Computed values

PBE run on CGe10P12Si, nanosheet (remark: doubtful: it includes the strain energy of another functional's geometry) finished: E_mix (reference: Ge5SiP6 and Ge5CP6 sheets of the same type) = -5.774 meV per atom